DFT results

1. monoclinic hafnium oxide, palladium dopant on a hafnium site, charge +1, spin 1/2, about C1 symmetry, nucleus: O with 3 Hf at 2.03 to 2.16 Å, 2.94 Å from the atom with the most spin: PBEsol on HSE06 geometries isotropic ¹⁷O HFCC -2.71 MHz, ¹⁷O dipolar hyperfine coupling T (A∥ = a_iso + 2T) -8.18 MHz, ¹⁷O C_Q -1.14 MHz, net unpaired spin inside the atomic Voronoi polyhedron 0.052 electrons